First-principles data

With DFT (LDA), we obtain for BeHgS₂ (P4̄m2, #115) (remark: doubtful: it includes the strain energy of another functional's geometry) a formation energy referenced to the F4̄3m phases of BeS and HgS of 77.83 meV per atom. Calculations on BeHg₃S₄ (P4̄3m, #215) with DFT (LDA) (remark: doubtful: it includes the strain energy of another functional's geometry) yield a formation energy referenced to the F4̄3m phases of BeS and HgS of 41.34 meV per atom. Calculations on Be₃HgS₄ (P4̄3m, #215) with vdW-DF3-opt2 yield a formation energy referenced to the F4̄3m phases of BeS and HgS of 108.6 meV per atom.